Computed values

Crystal & Space group & experimental value & Functional & Result \\
\hline
RbYHg2F8 & C2/m & - & r2SCAN shifted to the HSE06 gap & refractive index n$_{b}$ at 589 nm 1.60; refractive index at 589 nm at 21° to the c axis 1.61; 589 nm refractive index along an indicatrix axis inclined at 13° to a 1.62 \\
PtSSe & #11 & - & r2SCAN+rVV10 shifted to the HSE06 gap & n$_{a}$(589 nm) 3.64; refractive index n$_{b}$ at 589 nm 5.72; n (E ∥ c, λ = 589 nm) 5.86 \\
ITeU & #59 & - & r2SCAN+rVV10 shifted to the HSE06 gap & n$_{a}$(589 nm) 1.90; refractive index n$_{b}$ at 589 nm 2.42; n (E ∥ c, λ = 589 nm) 2.31 \\
Mg3IO6 & R-3 & - & r2SCAN shifted to the HSE06 gap & ordinary refractive index at 589 nm 2.03; n (E ∥ c, λ = 589 nm) 2.04 \\
C$_{8}$H$_{11}$N$_{5}$O$_{4}$ & #2 & - & r2SCAN+rVV10 shifted to the HSE06 gap & 589 nm refractive index along an indicatrix axis inclined at 29° to a 1.49; 589 nm refractive index along an indicatrix axis inclined at 42° to b 1.76; refractive index at 589 nm at 41° to the c axis 2.00 \\
Bi2MgSnO6 & P21/c & - & r2SCAN shifted to the HSE06 gap + SOC & refractive index n$_{b}$ at 589 nm 2.46; RI at 589 nm (close to the ab-plane normal) 2.52; 589 nm refractive index along an indicatrix axis inclined at 4° to a 2.53 \\
Bi$_{3}$InTe$_{6}$ & #36 & - & r2SCAN shifted to the HSE06 gap + SOC & n$_{a}$(589 nm) 3.47; refractive index n$_{b}$ at 589 nm 3.52; n (E ∥ c, λ = 589 nm) 3.83 \\
Cd2OS & I-42d & - & r2SCAN shifted to the HSE06 gap & ordinary refractive index at 589 nm 2.46; n (E ∥ c, λ = 589 nm) 2.37 \\
As$_{2}$Ba$_{2}$Mg & #14 & - & r2SCAN+rVV10 shifted to the HSE06 gap & n(589 nm, E ⊥ ab) 3.38; n$_{a}$(589 nm) 3.67; refractive index n$_{b}$ at 589 nm 3.75 \\
C$_{10}$H$_{9}$NO$_{3}$ & #2 & - & r2SCAN+rVV10 shifted to the HSE06 gap & refractive index at 589 nm at 30° to the c axis 1.55; 589 nm refractive index along an indicatrix axis inclined at 25° to b 1.87; 589 nm refractive index along an indicatrix axis inclined at 27° to a 1.91 \\
Rb2AgBrCl3 & Amm2 & - & r2SCAN+rVV10 shifted to the HSE06 gap & n$_{a}$(589 nm) 1.60; refractive index n$_{b}$ at 589 nm 1.48; n (E ∥ c, λ = 589 nm) 1.60 \\
BaCeMoN$_{4}$ & #11 & - & r2SCAN shifted to the HSE06 gap & n(589 nm, E ⊥ ab) 2.65; refractive index n$_{b}$ at 589 nm 3.03; n$_{a}$(589 nm) 3.22 \\
C$_{19}$H$_{20}$INO$_{3}$ & #1 & - & r2SCAN+rVV10 shifted to the HSE06 gap & 589 nm refractive index along an indicatrix axis inclined at 45° to a 2.01; refractive index at 589 nm at 3° to the c axis 2.00; 589 nm refractive index along an indicatrix axis inclined at 46° to a 3.88 \\
O$_{5}$PSrV & #15 & - & r2SCAN+U shifted to the HSE06 gap & RI (589 nm, ⊥ bc plane) 1.72; refractive index n$_{b}$ at 589 nm 1.77; n (E ∥ c, λ = 589 nm) 3.51 \\
CrO$_{6}$SnY & #9 & - & r2SCAN+U shifted to the HSE06 gap & refractive index n$_{b}$ at 589 nm 2.88; 589 nm refractive index along an indicatrix axis inclined at 20° to a 3.32; refractive index at 589 nm at 19° to the c axis 3.41 \\
BeTe & #164 & BeTe (F-43m): refractive index = 2.65 (at 589 nm) & r2SCAN+rVV10 shifted to the HSE06 gap & ordinary refractive index at 589 nm 2.75; n (E ∥ c, λ = 589 nm) 2.70 \\